MgNbIrZn (space group F-43m, #216)
functional: optPBE-vdW
remark: doubtful: the gap is so narrow that the bands may be crossed or inverted
calculated smallest valence-to-conduction band gap at the same k-point: 0.472 eV

ordered RbNaS0.5Te0.5 (space group P4mm, #99)
functional: HSE06
calculated smallest valence-to-conduction band gap at the same k-point: 2.805 eV

Pb6CdSTe6 (space group R3m, #160)
functional: HSE06
calculated smallest valence-to-conduction band gap at the same k-point: 1.039 eV

ordered In0.5Al0.5P0.5As0.5 (space group P3m1, #156), +4.5% shear deformation between [1-100] and [0001]
functional: PBE0
calculated smallest valence-to-conduction band gap at the same k-point: 2.322 eV

ordered LiGaSe0.5Te1.5 (space group C2, #5)
functional: HSE06
calculated smallest valence-to-conduction band gap at the same k-point: 2.632 eV
harmonic mean of the directional hole effective masses: 0.389 m0

Hf4Au4InGa3 (space group P-43m)
functional: PBEsol
calculated smallest valence-to-conduction band gap at the same k-point: 0.512 eV

BaCaZnBi2 (space group Cmc21, #36), +1.5% equibiaxial strain in (001)
functional: HSE06
calculated smallest valence-to-conduction band gap at the same k-point: 0.488 eV

gamma-InSe (space group R3m), -3% biaxial strain in the (0001) plane
functional: HSEsol
calculated smallest valence-to-conduction band gap at the same k-point: 1.641 eV
experimental value: unstrained InSe (rhombohedral, R3m): smallest direct gap = 1.35 eV

ordered MgZn0.5Cd0.5PtO4 (space group Imm2, #44), +1% uniaxial strain parallel to [010]
functional: DD-RSH-CAM
calculated smallest valence-to-conduction band gap at the same k-point: 3.993 eV

CsInSe (space group Cmcm, #63)
functional: HSE06
calculated smallest valence-to-conduction band gap at the same k-point: 0.193 eV

rock-salt InN, -1.6% equibiaxial strain in (110)
functional: SOGGA
calculated smallest valence-to-conduction band gap at the same k-point: 0.951 eV
experimental value: unstrained InN (P63mc): band gap = 0.7 eV (approximate)

BeCd3S4 (space group P-43m, #215), +0.5% equibiaxial strain in (001)
functional: M08-HX
calculated smallest valence-to-conduction band gap at the same k-point: 4.841 eV

Al3P2As (space group P3m1, #156)
functional: rSCAN
calculated smallest valence-to-conduction band gap at the same k-point: 2.889 eV

CsLiCl2 (space group P4/nmm)
functional: HSE06
calculated smallest valence-to-conduction band gap at the same k-point: 6.646 eV

SbAsO4 (space group I41md, #109)
functional: HISS
calculated smallest valence-to-conduction band gap at the same k-point: 4.234 eV
harmonic mean of the directional hole effective masses: 0.810 m0

SrCaAuSb (space group F-43m), on the lattice of SrCaAuBi
functional: BEEF-vdW
calculated smallest valence-to-conduction band gap at the same k-point: 0.533 eV